Simulation summary

At the PBE level, CuAlSiSe4 (I-4) (-1.5% biaxial strain in the (001) plane) (remark: without LO-TO splitting) shows a highest zone-center phonon frequency of 406 cm-1. At the PBEsol level, NiPt2Ru (P4/mmm) shows a lowest optical phonon at the zone centre (negative if imaginary) of 114.5 cm⁻¹.